DFT results

Within transition-state theory on rev-vdW-DF2//r2SCAN+rVV10 (no better than guessing on published processes), the initial uptake of tricarbonyl(cycloheptatriene)molybdenum after the inhibitor (dimethylamino)trimethylsilane (100 Pa; a layer with a one-molecule gap in each cell wherever it stays) on clean Mo(110) surface versus an a-SiO2 surface with 4.1 OH groups per nm² (precursor pressure of 10 Pa) (remark: this method missed its lab check on sticking probabilities; first steps on ideal surfaces, not a film's selectivity; one patch of a glass that a learned potential made; the limits are for a further step that takes 1 s or no time; the slab has a lower form; this approach missed its lab check on selectivity; uptake on Mo(110) may be too high; uptake on SiO2 is rough) is found to have a lower limit of log10 of the uptake-rate ratio Mo(110)/SiO2 at 150 °C of 14.4, a lower limit of log10 of the uptake-rate ratio Mo(110)/SiO2 at 250 °C of 12.7, a log10(uptake rate on Mo(110) / uptake rate on SiO2) at 150 °C, upper limit of 19.9 and a log10(uptake rate on Mo(110) / uptake rate on SiO2) at 250 °C, upper limit of 19.5.